Computed values

Task: estimate the DFT (PBEsol) result for the (10-10) surface of Au5Al in P-62m (8.6 Å film) (remark: doubtful: the k-mesh, or the interpolation on it, may be too coarse).
Answer: E_vac − E_F 5.06 eV

Q: What does r2SCAN meta-GGA give for the (10-10) face of Mn3LaGe2 in #194 (thickness t = 3.5 Å)?
A: The E_vac − E_F is 3.91 eV.

Task: estimate the HSE06 hybrid DFT result for a (110) surface slab of Ir8Ru (thickness ≈ 12 Å, indexed as {100} in the underlying cubic cell, Au substituted for the outermost Ir).
Answer: E_vac − E_F 5.05 eV

Q: What does HSE06 hybrid DFT give for the (100) face of RhWNb6 in #139 (thickness t = 4.6 Å)?
A: The E_vac − E_F is 4.35 eV.

Task: estimate the r2SCAN meta-GGA result for the (100) face of Ti2CoSi2 in #127 (thickness t = 8.8 Å).
Answer: E_vac − E_F 4.11 eV

Q: What does r2SCAN+SOC give for the (100) face of BiMoTi4 in #12 (thickness t = 14.3 Å)?
A: The E_vac − E_F is 3.58 eV.

Q: What does DFT (PBEsol) give for the (11-20) face of MnAgSe2 in #164 (thickness t = 3.8 Å)?
A: The E_vac − E_F is 5.09 eV.

Q: What does DFT (PBEsol) give for the (101) face of Sn4SbAs2 in #121 (thickness t = 15.7 Å)?
A: The E_vac − E_F is 4.30 eV.

Q: What does r2SCAN+rVV10 give for the (110) surface of Ti2CoIn in C2/m (9.0 Å film)?
A: The E_vac − E_F is 3.27 eV.

Task: estimate the DFT (PBEsol) result for the (001) face of Zr8La in #139 (thickness t = 9.0 Å).
Answer: E_vac − E_F 3.76 eV

Task: estimate the r2SCAN+rVV10 result for the (001) face of Ta2TiGe3Si3 in #5 (thickness t = 20.0 Å).
Answer: E_vac − E_F 4.29 eV

Task: estimate the HSE06 hybrid DFT result for the (11-20) surface of SrAu2Ga in P63/mmc (11.3 Å film).
Answer: E_vac − E_F 3.54 eV

Task: estimate the DFT (PBEsol) result for the (100) face of Cu5Au2Pd4 in #12 (thickness t = 6.4 Å).
Answer: E_vac − E_F 4.91 eV

Task: estimate the r2SCAN+SOC result for the (10-10) surface of HfTiSi in P-62m (6.0 Å film).
Answer: E_vac − E_F 3.95 eV

Task: estimate the HSE06 hybrid DFT result for the (001) face of NiYLa2 in #62 (thickness t = 9.4 Å).
Answer: E_vac − E_F 3.01 eV

Task: estimate the HSE06 hybrid DFT result for the (10-10) face of HgPdLa in #189 (thickness t = 6.7 Å).
Answer: E_vac − E_F 2.99 eV